DFT results

RaDyAgTe3 (Cmcm) | r²SCAN+rVV10 | hole effective mass along a: 0.25 m_e | hole effective mass along the c axis: 0.64 m_e | hole effective mass along b: 0.83 m_e
cubic MnNiZn2 (Fm-3m) | DFT-r2SCAN | magnetic moment on the manganese atom: 3.69 μ_B | magnetic moment on the nickel atom: 0.25 μ_B | magnetic moment on the zinc atom: -0.04 μ_B
tetragonal Ag6ZnSb (P4/mmm) | DFT-r2SCAN | absolute value of eQV_zz/h at the antimony nucleus: 118 MHz | highest ν_NQR(Sb): 35.3 MHz
orthorhombic NaBi(CO3)2 (Pmc2_1) | DFT-r2SCAN | splitting of the top two valence bands: 0.00 eV
SrScNpO6 (P-31c) | DFT-r2SCAN | Sc 3d orbital occupancy per atom: 1.2 | occupied Sc 3d band center relative to the valence band maximum: -2.20 eV | Np 6d orbital occupancy per atom: 1.7 | occupied Np 6d band center relative to the valence band maximum: -3.22 eV | Np 5f orbital occupancy per atom: 3.5 | occupied Np 5f band center relative to the valence band maximum: -1.86 eV
orthorhombic C5H6NO3P (Pna2_1) | r²SCAN+rVV10 | average net Bader charge per C atom: 0.09 e | average net Bader charge per H atom: 0.30 e | average net Bader charge per P atom: 3.70 e | average net Bader charge per O atom: -1.51 e | average net Bader charge per N atom: -1.39 e
orthorhombic CuMnIrS4 (Imma) | DFT-r2SCAN | K_0: 103 GPa
tetragonal MgNi2IrC (P4/mmm) | DFT-r2SCAN | Ni 3d orbital occupancy per atom: 8.8 | mean energy of the filled nickel 3d states measured from the Fermi level: -2.18 eV | Ir 5d orbital occupancy per atom: 7.9 | mean energy of the filled iridium 5d states measured from the Fermi level: -3.62 eV | C 2p orbital occupancy per atom: 3.5 | mean energy of the filled carbon 2p states measured from the Fermi level: -6.29 eV
cubic Ca3Cu4Zn4 (I-43m) | DFT-r2SCAN | Bader volume averaged over Ca sites: 15.2 Å³ | Bader volume averaged over Cu sites: 17.6 Å³ | Bader volume averaged over Zn sites: 23.0 Å³
RbInP2O7 (P21/c) | DFT-r2SCAN | P 3p orbital occupancy per atom: 1.1 | occupied P 3p band center relative to the valence band maximum: -5.03 eV | O 2p orbital occupancy per atom: 5.0 | occupied O 2p band center relative to the valence band maximum: -2.60 eV
NbPtTe5 (Cmcm) | r²SCAN+rVV10 | atomic volume: 28.1 Å3/atom
monoclinic RbAgScCl6 (C2) | r²SCAN+rVV10 | average net Bader charge per Rb atom: 0.89 e | average net Bader charge per Ag atom: 0.86 e | average net Bader charge per Sc atom: 2.02 e | average net Bader charge per Cl atom: -0.63 e
Mn2ZrF8 (I-4) | r²SCAN+U | K_0: 89 GPa
triclinic Ba3Nb2O2(PO4)4 (P-1) | DFT-r2SCAN | effective electron mass in the a direction: 3.8 m_e
tetragonal AgHgInF6 (P4_2nm) | r²SCAN with spin–orbit coupling | VB spin splitting: 3 meV | spin splitting Δ_CB: 0.00 meV
tetragonal Ti2CoIr2AuAl2 (P-4m2) | DFT-r2SCAN | lightness (L*): 72 | redness (a*): 3 | CIELAB b*: -4 | colour coordinate C* (CIELAB): 5